Calculations on As on Si's site next to a vacancy of O in α-quartz SiO2 (space group P3221) (net spin 1 μB at charge 0 and 0 μB at charge -1) with r²SCAN + one-dimensional multiphonon theory with HSE06 coupling (remark: depends on where the coupling is taken; such values missed their lab check badly, and real capture can be far faster) yield a direct nonradiative multiphonon electron capture cross section at T = 300 K, initial charge state 0 of 1.5e-14 cm².
Calculations on a C$_\text{i}$ center in 4H-SiC (space group P6$_{3}$mc) (total magnetic moment 1 μB for q = +1 and 2 μB for q = 0) with HISS + one-dimensional multiphonon theory with HSE06 coupling (remark: the spin is unsure; other routes probably dominate; depends on where the coupling is taken; such values missed their lab check badly, and real capture can be far faster) yield a direct non-radiative multiphonon capture cross-section for holes at 300 K, defect initially in charge state 0 of 1.3e-20 cm².
Calculations on a Nb$_\text{Si}$ center in beta-Si$_{3}$N$_{4}$ (total magnetic moment 0 μB for q = +1 and 1 μB for q = 0) with HISS + one-dimensional multiphonon theory with HSE06 coupling (remark: other routes probably dominate; such values missed their lab check badly, and real capture can be far faster) yield a direct non-radiative multiphonon capture cross-section for holes at 300 K, defect initially in charge state 0 of 2.1e-24 cm².
Calculations on a V$_\text{N}$ center in wurtzite GaN (space group P6$_{3}$mc) (total magnetic moment 0 μB for q = +1 and 1 μB for q = 0) with HSE06 + one-dimensional multiphonon theory (remark: other routes probably dominate; such values missed their lab check badly, and real capture can be far faster) yield a direct nonradiative multiphonon electron capture cross section at T = 300 K, initial charge state +1 of 2.1e-17 cm², a direct nonradiative multiphonon electron capture cross section at T = 150 K, initial charge state +1 of 1.9e-18 cm², a direct nonradiative multiphonon electron capture cross section at T = 450 K, initial charge state +1 of 5.1e-17 cm², an electron trapping coefficient at 300 K via direct multiphonon emission, trap charge state +1 prior to capture of 5.5e-10 cm³/s and a thermal activation energy of σ$_{n}$ near 300 K, electron capture at q = +1 of 0.07 eV.
With HSE06 + one-dimensional multiphonon theory, we obtain for a Pt$_\text{Ga}$ center in InGaZnO$_{4}$ (space group P2/m) (cation-ordered structure, total magnetic moment 1 μB for q = 0 and 0 μB for q = -1) (remark: from an extrapolated curve; other routes probably dominate; such values missed their lab check badly, and real capture can be far faster) a direct non-radiative multiphonon capture cross-section for holes at 300 K, defect initially in charge state -1 of 2.7e-19 cm², a direct non-radiative multiphonon capture cross-section for holes at 150 K, defect initially in charge state -1 of 2.7e-20 cm², a direct non-radiative multiphonon capture cross-section for holes at 450 K, defect initially in charge state -1 of 1.5e-18 cm², a hole capture coefficient C$_{p}$ at 300 K by direct multiphonon capture, initial charge state -1 of 2.2e-12 cm³/s and a local Arrhenius activation energy of the cross-section for capturing a hole at charge -1, near 300 K of 0.11 eV.
Calculations on Au on Si's site in diamond cubic Si (space group Fd-3m) (net spin 1 μB at charge 0 and 0 μB at charge -1) with HISS + one-dimensional multiphonon theory with HSE06 coupling (remark: the spin is unsure; a lower electronic state was found; from an extrapolated curve; such values missed their lab check badly, and real capture can be far faster) yield a direct nonradiative multiphonon electron capture cross section at T = 300 K, initial charge state 0 of 3.4e-23 cm².
With HISS + one-dimensional multiphonon theory with HSE06 coupling, we obtain for a Cu$_\text{i}$ center in m-HfO$_{2}$ (total magnetic moment 0 μB for q = +1 and 1 μB for q = 0) (remark: one charge is never the lowest (negative U); from an extrapolated curve; near or past the s-wave limit, so it only shows fast capture; such values missed their lab check badly, and real capture can be far faster) a direct nonradiative multiphonon electron capture cross section at T = 300 K, initial charge state +1 of 3e-13 cm².
Calculations on a Cr$_\text{Al}$ center in sapphire (Al$_{2}$O$_{3}$) (total magnetic moment 3 μB for q = 0 and 4 μB for q = -1) with HSE06 + one-dimensional multiphonon theory (remark: from an extrapolated curve; such values missed their lab check badly, and real capture can be far faster) yield a direct nonradiative multiphonon electron capture cross section at T = 300 K, initial charge state 0 of 4.6e-16 cm², a direct nonradiative multiphonon electron capture cross section at T = 150 K, initial charge state 0 of 6e-16 cm², a direct nonradiative multiphonon electron capture cross section at T = 450 K, initial charge state 0 of 4.1e-16 cm², an electron trapping coefficient at 300 K via direct multiphonon emission, trap charge state 0 prior to capture of 8.6e-09 cm³/s and a thermal activation energy of σ$_{n}$ near 300 K, electron capture at q = 0 of -0.01 eV.
Calculations on a C$_\text{O}$ center in monoclinic Ga$_{2}$O$_{3}$ (oxygen site having 3 gallium neighbours, mean distance 1.87 Å, excess of spin-up over spin-down worth 0 μB at charge +2 and 1 μB at charge +1, charge +2 relaxed to a metastable form) with HSE06 + one-dimensional multiphonon theory (remark: one charge is never the lowest (negative U); a lower electronic state was found; the host also self-traps holes; the repulsion is overstated; such values missed their lab check badly, and real capture can be far faster) yield a direct non-radiative multiphonon capture cross-section for holes at 300 K, defect initially in charge state +1 of 3.7e-20 cm², a direct non-radiative multiphonon capture cross-section for holes at 150 K, defect initially in charge state +1 of 1.4e-21 cm², a direct non-radiative multiphonon capture cross-section for holes at 450 K, defect initially in charge state +1 of 1.6e-19 cm², a hole capture coefficient C$_{p}$ at 300 K by direct multiphonon capture, initial charge state +1 of 2.2e-13 cm³/s and a local Arrhenius activation energy of the cross-section for capturing a hole at charge +1, near 300 K of 0.10 eV.